Task: estimate the r2SCAN+rVV10 result for a (001)-oriented surface of Se4SnZn2 [I-42m] (terminated by half a plane of Sn, with 2 Se beneath).
Answer: mean of the two principal surface stresses (tension positive) 1.0 N/m

Task: estimate the r²SCAN result for the (001) surface of ZrCoP [Pnma] (ending in Co over P).
Answer: mean of the two principal surface stresses (tension positive) 1.4 N/m

Task: estimate the r2SCAN+rVV10 result for a (010)-oriented surface of CsTe3TmZn [Cmcm] (terminated by half a plane of Cs, with half a plane of Cs and 2 Te beneath) (remark: 4f levels left out).
Answer: mean of the two principal surface stresses (tension positive) 0.0 N/m

Q: What does r2SCAN+rVV10 give for the (010) surface of TlSnPS4 [Pna21] (ending in Tl (out of TlPS) over S, S, PS (out of TlPS), Sn, S, S, Sn, TlPS, S, S, S, S, TlPS and Sn)?
A: The mean of the two principal surface stresses (tension positive) is 0.1 N/m.

Q: What does r2SCAN+rVV10 give for a (001)-oriented surface of Ruddlesden-Popper Ba4S10Zr3 [I4/mmm] (S-terminated, with Ba beneath)?
A: The mean of the two principal surface stresses (tension positive) is 0.4 N/m.

Q: What does r2SCAN+rVV10 give for a (001)-oriented surface of AgAsBaS3 [C2/m] (Ba-terminated, with AsS2 beneath)?
A: The mean of the two principal surface stresses (tension positive) is 0.1 N/m.

Task: estimate the r²SCAN result for a (11-1)-oriented surface of Ca2InPd2 [C2/c] (In-terminated, with Ca beneath).
Answer: mean of the two principal surface stresses (tension positive) 0.9 N/m

Task: estimate the r²SCAN result for a (100)-oriented surface of SbSc2Se [Pnma] (terminated by Sb (out of SbSe), with Sc, Sc, Se (out of SbSe), SbSe, Sc, Sc, Sc, Sc, SbSe and SbSe beneath).
Answer: mean of the two principal surface stresses (tension positive) 0.6 N/m

Task: estimate the r²SCAN result for the (001) surface of La2Sc2Sn2O [I4/mmm] (ending in La over Sn).
Answer: mean of the two principal surface stresses (tension positive) 0.0 N/m

Task: estimate the r²SCAN result for a (100)-oriented surface of Ca2O4Ru [P21/c] (O-terminated, with Ca beneath).
Answer: mean of the two principal surface stresses (tension positive) 0.7 N/m

Q: What does r²SCAN give for the (110) surface of BaIrP [P213] (ending in Ba over BaIrP)?
A: The mean of the two principal surface stresses (tension positive) is 0.5 N/m.

Task: estimate the r2SCAN+rVV10 result for the (10-1) surface of Sn2Se3S [P-1] (ending in 2 Se (out of Sn2Se3) over Sn2Se (out of Sn2Se3) and S).
Answer: mean of the two principal surface stresses (tension positive) 0.5 N/m

Task: estimate the r²SCAN result for the (101) surface of MnFe4SiB2 [I4/mcm] (ending in half a plane of Si over Fe).
Answer: mean of the two principal surface stresses (tension positive) 1.7 N/m

Q: What does r²SCAN give for a (110)-oriented surface of C15 Laves phase BaRh2 (terminated by half a plane of Rh, with BaRh beneath)?
A: The mean of the two principal surface stresses (tension positive) is 0.4 N/m.

Task: estimate the r²SCAN result for a (0001)-oriented surface of Mg2Rh3Te [P-3m1] (terminated by half a plane of Te, with Rh beneath).
Answer: mean of the two principal surface stresses (tension positive) 1.4 N/m

Task: estimate the r²SCAN result for a (0001)-oriented surface of Al2NTi6 [P-3m1] (Ti3Al-terminated, with N beneath).
Answer: mean of the two principal surface stresses (tension positive) 1.4 N/m

Q: What does r²SCAN give for a (100)-oriented surface of B19 MoRh (MoRh-terminated, with MoRh beneath)?
A: The mean of the two principal surface stresses (tension positive) is 1.7 N/m.

Task: estimate the r²SCAN result for a (10-10)-oriented surface of LaSnZn [P63/mmc] (terminated by half a plane of La, with ZnSn beneath).
Answer: mean of the two principal surface stresses (tension positive) 0.8 N/m

Task: estimate the r²SCAN result for a (110)-oriented surface of GaHfNi2 [Fm-3m] (GaHfNi2-terminated, with GaHfNi2 beneath).
Answer: mean of the two principal surface stresses (tension positive) 4.0 N/m

Q: What does r²SCAN give for a (100)-oriented surface of B4CrPr [Pbam] (B-terminated, with B and PrCrB beneath)?
A: The mean of the two principal surface stresses (tension positive) is 1.1 N/m.

Task: estimate the r2SCAN+rVV10 result for a (101)-oriented surface of Br5Sn2Tl [I4/mcm] (terminated by half a plane of Br, with Br and Sn beneath).
Answer: mean of the two principal surface stresses (tension positive) 0.1 N/m

Q: What does r2SCAN+rVV10 give for a (010)-oriented surface of CdHK2S4Sb [P-1] (K-terminated, with K and S beneath)?
A: The mean of the two principal surface stresses (tension positive) is 0.1 N/m.

Task: estimate the r2SCAN+rVV10 result for a (001)-oriented surface of Bi5K6Zn [Pmmn] (K-terminated, with 2 Bi and 2 K beneath).
Answer: mean of the two principal surface stresses (tension positive) 0.1 N/m

Q: What does r²SCAN give for a (110)-oriented surface of ordered Hg0.5Zn0.5S [Pmc21] (HgZnS2-terminated, with HgZnS2 beneath)?
A: The mean of the two principal surface stresses (tension positive) is 0.1 N/m.